transition-state theory on r²SCAN+rVV10 predicts that the reaction NH2* + H2O → OH* + NH3 (surface group's replacement) on amorphous Si2N2O with 1.7 NH2, 3.4 OH and 3.4 NH per nm² (1.18 nm² supercell) (remark: not checked against measurements; its edge-sharing tetrahedra may be unusually reactive; one patch of a glass that a learned potential made) has a lg(r/s⁻¹) per vacant site for reaction from the gas phase at 200 °C and 1 Torr of -1.8, a lg(r/s⁻¹) per vacant site for reaction from the gas phase at 300 °C and 1 Torr of -1.2, a lg(r/s⁻¹) per vacant site for reaction from the gas phase at 400 °C and 1 Torr of -0.8, a log10 of the rate constant (s⁻¹) for reaction from the adsorbed state at 100 °C of -2.7, a log10 of the rate constant (s⁻¹) for reaction from the adsorbed state at 200 °C of 0.5 and a log10 of the rate constant (s⁻¹) for reaction from the adsorbed state at 300 °C of 2.6. transition-state theory on RPBE//r²SCAN+rVV10 predicts that the reaction O-Zr(C5H5)(NMe2)2* + NH3 → O-Zr(NH2)(NMe2)2* + CpH (co-reactant's ligand exchange; following O-H* + ZrCp(NMe2)3 → O-Zr(C5H5)(NMe2)2* + HNMe2; the grafted Zr is bonded to one O of the surface) on α-cristobalite SiO2(101) at a hydroxyl coverage of 4.9 nm⁻² (one OH per silanol Si) (1.63 nm² supercell) (remark: r2SCAN+rVV10 missed its lab check on barriers; a barrierless path may exist; a higher saddle may lie on the way) has a lg(r/s⁻¹) per vacant site for reaction from the gas phase at 100 °C and 1 Torr of -12.0, a lg(r/s⁻¹) per vacant site for reaction from the gas phase at 200 °C and 1 Torr of -8.8, a lg(r/s⁻¹) per vacant site for reaction from the gas phase at 300 °C and 1 Torr of -6.7, a lg(r/s⁻¹) per vacant site for reaction from the gas phase at 400 °C and 1 Torr of -5.2, a log10 of the rate constant (s⁻¹) for reaction from the adsorbed state at 100 °C of -3.9 and a log10 of the rate constant (s⁻¹) for reaction from the adsorbed state at 200 °C of -0.3. transition-state theory on rev-vdW-DF2//r²SCAN+rVV10 predicts that the etch step (*N)2(*NH)SiF + HF(g) → (*N)(*NH)SiF2 + *NH (HF breaking the Si-N back bond (to *N)) on β-Si3N4(0001) surface with 6.0 NH2 and 6.0 NH groups per nm² (1.50 nm² surface cell) (remark: r2SCAN+rVV10 missed its lab check on barriers) has a lg(r/s⁻¹) per free surface site at 250 °C, starting from the gas at a pressure of 1 Torr of -4.4, a lg(r/s⁻¹) per free surface site at 600 °C, starting from the gas at a pressure of 1 Torr of -1.9, a log10 of the rate constant (s⁻¹) from the adsorbed state at 25 °C of -11.2, a log10 of the rate constant (s⁻¹) from the adsorbed state at 250 °C of -1.2 and a log10 of the rate constant (s⁻¹) from the adsorbed state at 600 °C of 4.1. transition-state theory on ωB97M-V//r²SCAN+rVV10 predicts that the ligand transfer F* + HBr → Br* + HF, which hands Br to a top Hf atom (originally bonded to 6 F) on amorphous-phase HfF4 (1.39 nm² surface cell) (remark: r2SCAN+rVV10 missed its lab check on barriers; one site of one small amorphous model; the products lie above the transition state) has a lg(r/s⁻¹) per free surface site at 150 °C, starting from the gas at a pressure of 1 Torr of 2.1, a lg(r/s⁻¹) per free surface site at 250 °C, starting from the gas at a pressure of 1 Torr of 2.1, a lg(r/s⁻¹) per free surface site at 350 °C, starting from the gas at a pressure of 1 Torr of 2.2, a log10 of the rate constant (s⁻¹) from the adsorbed state at 150 °C of 7.9, a log10 of the rate constant (s⁻¹) from the adsorbed state at 250 °C of 8.8 and a log10 of the rate constant (s⁻¹) from the adsorbed state at 350 °C of 9.5. transition-state theory on rev-vdW-DF2//r²SCAN+rVV10 gives the reaction O-H* + SiBr4 → O-SiBr3* + HBr (first ligand exchange) on hydroxylated HfO2(-111) of the monoclinic phase, with 2.3 terminal and 2.3 bridging OH groups per nm² (1.31 nm² supercell) (remark: r2SCAN+rVV10 missed its lab check on barriers; a higher saddle may lie on the way; a lower path may exist) a lg(r/s⁻¹) per vacant site for reaction from the gas phase at 300 °C and 1 Torr of 1.1, a lg(r/s⁻¹) per vacant site for reaction from the gas phase at 400 °C and 1 Torr of 1.0, a log10 of the rate constant (s⁻¹) for reaction from the adsorbed state at 100 °C of -2.6, a log10 of the rate constant (s⁻¹) for reaction from the adsorbed state at 200 °C of 0.8, a log10 of the rate constant (s⁻¹) for reaction from the adsorbed state at 300 °C of 3.0 and a log10 of the rate constant (s⁻¹) for reaction from the adsorbed state at 400 °C of 4.5. transition-state theory on rev-vdW-DF2//r²SCAN+rVV10 gives the etch step CF4(g) → CF2 (on 1 N) + 2 F (each on 1 Al), with the surface's Al-N formed, and Al-N parted (CF4 breaking its C-F bond) on clean AlN(10-10) surface (0.93 nm² surface cell) (remark: not checked against measurements; a lower path may exist; crowded by its periodic images) a log10 of the rate of passage through the TS in s⁻¹ per free site from the gas-phase reactant at 1 Torr and 25 °C of -8.3, a log10 of the rate of passage through the TS in s⁻¹ per free site from the gas-phase reactant at 1 Torr and 250 °C of -3.2, a log10 of the rate of passage through the TS in s⁻¹ per free site from the gas-phase reactant at 1 Torr and 600 °C of -0.2, a log10 of the rate constant in s⁻¹ for reaction from the adsorbed state at 25 °C of -1.8, a log10 of the rate constant in s⁻¹ for reaction from the adsorbed state at 250 °C of 4.8 and a log10 of the rate constant in s⁻¹ for reaction from the adsorbed state at 600 °C of 8.3. transition-state theory on rev-vdW-DF2//r²SCAN+rVV10 gives the etch step (*C)2CH2 + H(g) → (*C)CH3 + *C• (H• breaking the C-C back bond; once the site has reacted with 1 H2) on diamond(100)-(2×1), with one H on each dimer atom (1.01 nm² cell) (remark: r2SCAN+rVV10 missed its lab check on barriers; semilocal DFT tends to lower or remove radicals' barriers) a lg(r/s⁻¹) per free surface site at 25 °C, starting from the gas at a pressure of 1 Torr of -16.1, a lg(r/s⁻¹) per free surface site at 250 °C, starting from the gas at a pressure of 1 Torr of -7.1 and a lg(r/s⁻¹) per free surface site at 600 °C, starting from the gas at a pressure of 1 Torr of -2.3. transition-state theory on r²SCAN+rVV10 predicts that the etch step *Ga + *OH + HCl(g) → *Ga-Cl + H2O(g) (HCl turning OH into H2O; once the site has reacted with 1 HCl) on adsorbate-free β-Ga2O3(010) (1.37 nm² surface cell) (remark: not checked against measurements; a barrierless path may exist; the products lie above the transition state; the surface is metastable, as it has a lower form) has a log10 of the rate of passage through the TS in s⁻¹ per free site from the gas-phase reactant at 1 Torr and 250 °C of 4.3, a log10 of the rate of passage through the TS in s⁻¹ per free site from the gas-phase reactant at 1 Torr and 600 °C of 3.7, a log10 of the rate constant in s⁻¹ for reaction from the adsorbed state at 25 °C of 9.5, a log10 of the rate constant in s⁻¹ for reaction from the adsorbed state at 250 °C of 10.3 and a log10 of the rate constant in s⁻¹ for reaction from the adsorbed state at 600 °C of 10.6. transition-state theory on ωB97M-V//r²SCAN+rVV10 predicts that the etch step CH2F2(g) → CH2F (on 1 P) + F (on 1 Ga) (CH2F2 breaking its C-F bond) on clean GaP(110) (1.25 nm² surface cell) (remark: not checked against measurements) has a lg(r/s⁻¹) per free surface site at 25 °C, starting from the gas at a pressure of 1 Torr of -10.6, a lg(r/s⁻¹) per free surface site at 250 °C, starting from the gas at a pressure of 1 Torr of -5.4, a lg(r/s⁻¹) per free surface site at 600 °C, starting from the gas at a pressure of 1 Torr of -2.4, a log10 of the rate constant (s⁻¹) from the adsorbed state at 25 °C of -6.4, a log10 of the rate constant (s⁻¹) from the adsorbed state at 250 °C of 1.4 and a log10 of the rate constant (s⁻¹) from the adsorbed state at 600 °C of 5.5. transition-state theory on r²SCAN+rVV10 gives the ligand transfer F* + HCl → Cl* + HF, which hands Cl to the added Ga atom (originally bonded to 6 F) on GaF3(01-12) with an extra GaF3 formula unit (2.01 nm² surface cell) (remark: this method missed its lab check on barriers; a barrierless path may exist; a surface atom is also pulled from its site; the saddle may be that of another motion) a lg(r/s⁻¹) per free surface site at 150 °C, starting from the gas at a pressure of 1 Torr of 1.3, a lg(r/s⁻¹) per free surface site at 250 °C, starting from the gas at a pressure of 1 Torr of 1.5, a lg(r/s⁻¹) per free surface site at 350 °C, starting from the gas at a pressure of 1 Torr of 1.7, a log10 of the rate constant (s⁻¹) from the adsorbed state at 150 °C of 7.7, a log10 of the rate constant (s⁻¹) from the adsorbed state at 250 °C of 8.5 and a log10 of the rate constant (s⁻¹) from the adsorbed state at 350 °C of 9.0. transition-state theory on rev-vdW-DF2//r²SCAN+rVV10 gives the reaction O-GaEt2* + H2O → O-GaEt(OH)* + C2H6 (co-reactant's ligand exchange; following O-H* + GaEt3 → O-GaEt2* + C2H6; the grafted Ga is bonded to one O and one OH of the surface) on hydroxylated α-Al2O3(0001) surface with 15.3 nm⁻² of bridging OH (1.37 nm² supercell) (remark: r2SCAN+rVV10 missed its lab check on barriers) a lg(r/s⁻¹) per vacant site for reaction from the gas phase at 100 °C and 1 Torr of -2.7, a lg(r/s⁻¹) per vacant site for reaction from the gas phase at 200 °C and 1 Torr of -1.5, a lg(r/s⁻¹) per vacant site for reaction from the gas phase at 300 °C and 1 Torr of -0.8, a lg(r/s⁻¹) per vacant site for reaction from the gas phase at 400 °C and 1 Torr of -0.3, a log10 of the rate constant (s⁻¹) for reaction from the adsorbed state at 100 °C of 0.4 and a log10 of the rate constant (s⁻¹) for reaction from the adsorbed state at 200 °C of 3.2. transition-state theory on ωB97M-V//r²SCAN+rVV10 predicts that the reaction Ga(CH3)3(g) → Ga(CH3)2* + CH3* (dissociative adsorption; Ga(CH3)2 goes to the As atom and CH3 to the Ga atom) at two bonded surface atoms (bare Ga and bare As) on bare GaAs(111)A(2×2) slab (1.66 nm² surface cell) (remark: r2SCAN+rVV10 missed its lab check on barriers) has a log rate (base 10, s⁻¹ per free site) with the gas at 1 Torr as the initial state, at 400 °C of 2.5, a log rate (base 10, s⁻¹ per free site) with the gas at 1 Torr as the initial state, at 550 °C of 1.9, a log rate (base 10, s⁻¹ per free site) with the gas at 1 Torr as the initial state, at 700 °C of 1.5, a log10 of the rate constant in s⁻¹ from the adsorbed state at 400 °C of 10.0, a log10 of the rate constant in s⁻¹ from the adsorbed state at 550 °C of 10.2 and a log10 of the rate constant in s⁻¹ from the adsorbed state at 700 °C of 10.4. transition-state theory on RPBE//r²SCAN+rVV10 gives the etch step (*Si)2(*SiI)SiI + NH3(g) → (*Si)2(*SiI)Si(NH2) + HI(g) (NH3 replacing I) on Si(100)-(2×1), with one I on each dimer atom (1.18 nm² cell) (remark: r2SCAN+rVV10 missed its lab check on barriers; a higher saddle may lie on the way; includes the strain of a crowded layer) a log10 of the rate of passage through the TS in s⁻¹ per free site from the gas-phase reactant at 1 Torr and 25 °C of -19.1, a log10 of the rate of passage through the TS in s⁻¹ per free site from the gas-phase reactant at 1 Torr and 250 °C of -10.2 and a log10 of the rate of passage through the TS in s⁻¹ per free site from the gas-phase reactant at 1 Torr and 600 °C of -5.4. transition-state theory on rev-vdW-DF2//r²SCAN+rVV10 predicts that the reaction O-ZnEt* + H2O → O-Zn(OH)* + C2H6 (co-reactant's ligand exchange; following O-H* + ZnEt2 → O-ZnEt* + C2H6; the grafted Zn is bonded to one O and one OH of the surface) on rutile SnO2(110), hydroxylated with 4.7 terminal OH/nm² and 4.7 bridging OH/nm² (1.29 nm² surface cell) (remark: r2SCAN+rVV10 missed its lab check on barriers; a lower path may exist; sensitive to the slab's thickness) has a log rate (base 10, s⁻¹ per free site) with the gas at 1 Torr as the initial state, at 100 °C of -3.6, a log rate (base 10, s⁻¹ per free site) with the gas at 1 Torr as the initial state, at 200 °C of -2.6, a log rate (base 10, s⁻¹ per free site) with the gas at 1 Torr as the initial state, at 300 °C of -2.0, a log rate (base 10, s⁻¹ per free site) with the gas at 1 Torr as the initial state, at 400 °C of -1.5, a log10 of the rate constant in s⁻¹ from the adsorbed state at 100 °C of -1.3 and a log10 of the rate constant in s⁻¹ from the adsorbed state at 200 °C of 1.6. transition-state theory on HSE06-D3(BJ)//r²SCAN+rVV10 gives the etch step (*Ge)GeH2Cl + HF(g) → *GeH + GeH2ClF(g) (HF breaking the last Ge-Ge back bond) on Ge(111), with one H on each top Ge atom (1.25 nm² cell) (remark: r2SCAN+rVV10 missed its lab check on barriers) a log10 of the rate of passage through the TS in s⁻¹ per free site from the gas-phase reactant at 1 Torr and 25 °C of -26.4, a log10 of the rate of passage through the TS in s⁻¹ per free site from the gas-phase reactant at 1 Torr and 250 °C of -13.8, a log10 of the rate of passage through the TS in s⁻¹ per free site from the gas-phase reactant at 1 Torr and 600 °C of -7.1, a log10 of the rate constant in s⁻¹ for reaction from the adsorbed state at 25 °C of -21.4, a log10 of the rate constant in s⁻¹ for reaction from the adsorbed state at 250 °C of -7.1 and a log10 of the rate constant in s⁻¹ for reaction from the adsorbed state at 600 °C of 0.5. transition-state theory on r²SCAN+rVV10 gives the reaction Ge2H6(g) → GeH3* + GeH3* (dissociative adsorption; GeH3 goes to the Ge atom and GeH3 to the Sn atom) at neighbouring atoms of two dimers in one row (bare Ge and bare Sn) on otherwise H-covered Ge(001)-2×1 (2.56 nm² cell) (remark: this method missed its lab check on barriers; a lower path may exist) a log rate (base 10, s⁻¹ per free site) with the gas at 1 Torr as the initial state, at 300 °C of -1.4, a log rate (base 10, s⁻¹ per free site) with the gas at 1 Torr as the initial state, at 400 °C of -1.0, a log rate (base 10, s⁻¹ per free site) with the gas at 1 Torr as the initial state, at 500 °C of -0.7, a log10 of the rate constant in s⁻¹ from the adsorbed state at 300 °C of 5.3, a log10 of the rate constant in s⁻¹ from the adsorbed state at 400 °C of 6.3 and a log10 of the rate constant in s⁻¹ from the adsorbed state at 500 °C of 7.0. transition-state theory on RPBE//r²SCAN+rVV10 predicts that the reaction O-Zr(C5H5)(NMe2)2* + H2O → O-Zr(C5H5)(NMe2)(OH)* + HNMe2 (co-reactant's ligand exchange; following O-H* + ZrCp(NMe2)3 → O-Zr(C5H5)(NMe2)2* + HNMe2; the grafted Zr is bonded to two O of the surface) on amorphous InGaZnO4 surface bearing 6.9 OH groups per nm² (1.16 nm² surface cell) (remark: r2SCAN+rVV10 missed its lab check on barriers; a higher saddle may lie on the way; a lower path may exist; one patch of a glass that a learned potential made; the products lie above the transition state; the saddle may be that of another motion) has a log rate (base 10, s⁻¹ per free site) with the gas at 1 Torr as the initial state, at 100 °C of 0.1, a log rate (base 10, s⁻¹ per free site) with the gas at 1 Torr as the initial state, at 200 °C of 0.6, a log rate (base 10, s⁻¹ per free site) with the gas at 1 Torr as the initial state, at 300 °C of 0.9, a log rate (base 10, s⁻¹ per free site) with the gas at 1 Torr as the initial state, at 400 °C of 1.2, a log10 of the rate constant in s⁻¹ from the adsorbed state at 100 °C of 8.2 and a log10 of the rate constant in s⁻¹ from the adsorbed state at 200 °C of 9.3. transition-state theory on HSE06-D3(BJ)//r²SCAN+rVV10 predicts that the ligand transfer F* + HI → I* + HF, which hands I to a top Al atom (originally bonded to 6 F) on sixfold-coordinated site on the α-AlF3 (01-12) surface (1.92 nm² surface cell) (remark: r2SCAN+rVV10 missed its lab check on barriers; a higher saddle may lie on the way; the barrier may be largely the molecule's release from another site) has a lg(r/s⁻¹) per free surface site at 150 °C, starting from the gas at a pressure of 1 Torr of -1.5, a lg(r/s⁻¹) per free surface site at 250 °C, starting from the gas at a pressure of 1 Torr of -0.6, a lg(r/s⁻¹) per free surface site at 350 °C, starting from the gas at a pressure of 1 Torr of 0.0, a log10 of the rate constant (s⁻¹) from the adsorbed state at 150 °C of -0.1, a log10 of the rate constant (s⁻¹) from the adsorbed state at 250 °C of 2.4 and a log10 of the rate constant (s⁻¹) from the adsorbed state at 350 °C of 4.2. transition-state theory on rev-vdW-DF2//r²SCAN+rVV10 gives the reaction GeH3SiH3(g) + H* → GeH3* + SiH4(g) (exchange with a surface group; the molecule's Ge atom gives one of its own H atoms to the leaving group, and takes the surface's) at a surface Ge atom next to Si on hydrogen-terminated Si(001)-2×1 surface (2.36 nm² supercell) (remark: not checked against measurements) a lg(r/s⁻¹) per vacant site for reaction from the gas phase at 400 °C and 1 Torr of -5.3, a lg(r/s⁻¹) per vacant site for reaction from the gas phase at 600 °C and 1 Torr of -3.3, a lg(r/s⁻¹) per vacant site for reaction from the gas phase at 800 °C and 1 Torr of -2.0, a lg(r/s⁻¹) per vacant site for reaction from the gas phase at 1000 °C and 1 Torr of -1.1, a log10 of the rate constant (s⁻¹) for reaction from the adsorbed state at 400 °C of 3.3 and a log10 of the rate constant (s⁻¹) for reaction from the adsorbed state at 600 °C of 5.7. transition-state theory on r²SCAN+rVV10 predicts that the reaction WF6 → WF5* + F* (dissociative adsorption) on clean Pd(111) (1.05 nm² surface cell) (remark: this method missed its lab check on barriers; r2SCAN+rVV10's magnetism here may be an artefact) has a log rate (base 10, s⁻¹ per free site) with the gas at 1 Torr as the initial state, at 100 °C of -4.7, a log rate (base 10, s⁻¹ per free site) with the gas at 1 Torr as the initial state, at 200 °C of -3.4, a log rate (base 10, s⁻¹ per free site) with the gas at 1 Torr as the initial state, at 300 °C of -2.5, a log rate (base 10, s⁻¹ per free site) with the gas at 1 Torr as the initial state, at 400 °C of -1.9, a log10 of the rate constant in s⁻¹ from the adsorbed state at 100 °C of -1.4 and a log10 of the rate constant in s⁻¹ from the adsorbed state at 200 °C of 1.4. transition-state theory on rev-vdW-DF2//r²SCAN+rVV10 predicts that the reaction SbH3(g) → SbH2* + H* (dissociative adsorption; SbH2 goes to the Ga atom and H to the Sb atom) at two bonded surface atoms (bare Ga and bare Sb) on clean (110) face of GaSb (1.58 nm² surface cell) (remark: r2SCAN+rVV10 missed its lab check on barriers) has a log rate (base 10, s⁻¹ per free site) with the gas at 1 Torr as the initial state, at 400 °C of 0.4, a log rate (base 10, s⁻¹ per free site) with the gas at 1 Torr as the initial state, at 550 °C of 0.9, a log rate (base 10, s⁻¹ per free site) with the gas at 1 Torr as the initial state, at 700 °C of 1.2, a log10 of the rate constant in s⁻¹ from the adsorbed state at 400 °C of 7.7, a log10 of the rate constant in s⁻¹ from the adsorbed state at 550 °C of 8.6 and a log10 of the rate constant in s⁻¹ from the adsorbed state at 700 °C of 9.3. transition-state theory on RPBE//r²SCAN+rVV10 predicts that the reaction GaCl(g) + NH2* → NH(GaHCl)* (insertion in a surface bond) at a surface In atom on otherwise H-terminated InN(0001) (H coverage of 3/4 monolayer, adjacent In-H group, surface supercell of 1.30 nm²) (remark: not checked against measurements; other bonds change too; the surface rearranged as it relaxed) has a log rate (base 10, s⁻¹ per free site) with the gas at 1 Torr as the initial state, at 400 °C of -10.6, a log rate (base 10, s⁻¹ per free site) with the gas at 1 Torr as the initial state, at 550 °C of -8.2 and a log rate (base 10, s⁻¹ per free site) with the gas at 1 Torr as the initial state, at 700 °C of -6.5. transition-state theory on rev-vdW-DF2//r²SCAN+rVV10 predicts that the ligand transfer Cl* + Zn(C2H5)2 → C2H5* + ZnCl(C2H5), which hands C2H5 to a top La atom (originally bonded to 8 Cl) on LaCl3 surface with (10-10) orientation (1.96 nm² surface cell) (remark: r2SCAN+rVV10 missed its lab check on barriers; a lower path may exist; the products lie above the transition state) has a lg(r/s⁻¹) per free surface site at 150 °C, starting from the gas at a pressure of 1 Torr of -6.9, a lg(r/s⁻¹) per free surface site at 250 °C, starting from the gas at a pressure of 1 Torr of -5.5, a lg(r/s⁻¹) per free surface site at 350 °C, starting from the gas at a pressure of 1 Torr of -4.4, a log10 of the rate constant (s⁻¹) from the adsorbed state at 150 °C of -2.2, a log10 of the rate constant (s⁻¹) from the adsorbed state at 250 °C of 0.8 and a log10 of the rate constant (s⁻¹) from the adsorbed state at 350 °C of 2.8. transition-state theory on RPBE//r²SCAN+rVV10 gives the reaction NH3(g) + CH3* → NH2* + CH4(g) (exchange with a surface group; the molecule's H atom bonds to the surface group's C atom, and the rest of the molecule stays on the surface) at a surface Ga atom on otherwise H-covered GaN(0001), strained by −3.0% in its plane (H on three top atoms in four, a neighbouring Ga bears H, 0.99 nm² cell) (remark: not checked against measurements) a log rate (base 10, s⁻¹ per free site) with the gas at 1 Torr as the initial state, at 700 °C of -0.1, a log rate (base 10, s⁻¹ per free site) with the gas at 1 Torr as the initial state, at 900 °C of 0.3, a log rate (base 10, s⁻¹ per free site) with the gas at 1 Torr as the initial state, at 1100 °C of 0.6, a log10 of the rate constant in s⁻¹ from the adsorbed state at 700 °C of 6.0, a log10 of the rate constant in s⁻¹ from the adsorbed state at 900 °C of 7.3 and a log10 of the rate constant in s⁻¹ from the adsorbed state at 1100 °C of 8.1. transition-state theory on HSE06-D3(BJ)//r²SCAN+rVV10 gives the etch step CCl4(g) → CCl3 (on 2 Mg) + Cl (on 2 Mg), where the CCl3 is held only through its Cl, with no bond from its C to the surface (CCl4 breaking its C-Cl bond) on clean MgO(100) surface (1.41 nm² surface cell) (remark: not checked against measurements; the saddle may be that of another motion) a log10 of the rate of passage through the TS in s⁻¹ per free site from the gas-phase reactant at 1 Torr and 25 °C of -11.8, a log10 of the rate of passage through the TS in s⁻¹ per free site from the gas-phase reactant at 1 Torr and 250 °C of -5.0, a log10 of the rate of passage through the TS in s⁻¹ per free site from the gas-phase reactant at 1 Torr and 600 °C of -1.2, a log10 of the rate constant in s⁻¹ for reaction from the adsorbed state at 25 °C of -11.6, a log10 of the rate constant in s⁻¹ for reaction from the adsorbed state at 250 °C of -0.3 and a log10 of the rate constant in s⁻¹ for reaction from the adsorbed state at 600 °C of 5.8. transition-state theory on r²SCAN+rVV10 predicts that the ligand transfer Cl* + CH3COOH → CH3COO* + HCl, which hands CH3COO to a top Ni atom (originally bonded to 5 Cl) on NiCl2 surface with (10-14) orientation (1.44 nm² surface cell) (remark: this method missed its lab check on barriers; the products lie above the transition state) has a lg(r/s⁻¹) per free surface site at 150 °C, starting from the gas at a pressure of 1 Torr of -0.1, a lg(r/s⁻¹) per free surface site at 250 °C, starting from the gas at a pressure of 1 Torr of 0.1, a lg(r/s⁻¹) per free surface site at 350 °C, starting from the gas at a pressure of 1 Torr of 0.2, a log10 of the rate constant (s⁻¹) from the adsorbed state at 150 °C of 0.3, a log10 of the rate constant (s⁻¹) from the adsorbed state at 250 °C of 2.7 and a log10 of the rate constant (s⁻¹) from the adsorbed state at 350 °C of 4.3. transition-state theory on HSE06-D3(BJ)//r²SCAN+rVV10 predicts that the ligand transfer F* + SiFCl3 → Cl* + SiF2Cl2, which hands Cl to a top Zn atom (originally bonded to 4 F and 1 O) on fluorinated hexagonal wurtzite (P6_3mc) ZnO(10-10) with 11.9 F/nm² (1.34 nm² surface cell) (remark: r2SCAN+rVV10 missed its lab check on barriers; the surface is metastable, as it has a lower form) has a lg(r/s⁻¹) per free surface site at 150 °C, starting from the gas at a pressure of 1 Torr of 0.6, a lg(r/s⁻¹) per free surface site at 250 °C, starting from the gas at a pressure of 1 Torr of 0.6, a lg(r/s⁻¹) per free surface site at 350 °C, starting from the gas at a pressure of 1 Torr of 0.7, a log10 of the rate constant (s⁻¹) from the adsorbed state at 150 °C of 6.2, a log10 of the rate constant (s⁻¹) from the adsorbed state at 250 °C of 7.3 and a log10 of the rate constant (s⁻¹) from the adsorbed state at 350 °C of 8.0. transition-state theory on RPBE//r²SCAN+rVV10 predicts that the reaction H2O → OH* + H* (dissociative adsorption) on clean Cu(100) (1.01 nm² surface cell) (remark: r2SCAN+rVV10 missed its lab check on barriers) has a log rate (base 10, s⁻¹ per free site) with the gas at 1 Torr as the initial state, at 100 °C of -10.8, a log rate (base 10, s⁻¹ per free site) with the gas at 1 Torr as the initial state, at 200 °C of -8.0, a log rate (base 10, s⁻¹ per free site) with the gas at 1 Torr as the initial state, at 300 °C of -6.1 and a log rate (base 10, s⁻¹ per free site) with the gas at 1 Torr as the initial state, at 400 °C of -4.8. transition-state theory on ωB97M-V//r²SCAN+rVV10 predicts that the etch step CH2F2(g) → CH2F (on 1 O and 1 Ti) + F (on 1 Ti) (CH2F2 breaking its C-F bond) on clean TiO2-terminated (001) surface of tetragonal SrTiO3 (1.21 nm² surface cell) (remark: not checked against measurements) has a lg(r/s⁻¹) per free surface site at 25 °C, starting from the gas at a pressure of 1 Torr of -13.3, a lg(r/s⁻¹) per free surface site at 250 °C, starting from the gas at a pressure of 1 Torr of -7.2, a lg(r/s⁻¹) per free surface site at 600 °C, starting from the gas at a pressure of 1 Torr of -3.7, a log10 of the rate constant (s⁻¹) from the adsorbed state at 25 °C of -12.1, a log10 of the rate constant (s⁻¹) from the adsorbed state at 250 °C of -1.6 and a log10 of the rate constant (s⁻¹) from the adsorbed state at 600 °C of 4.1.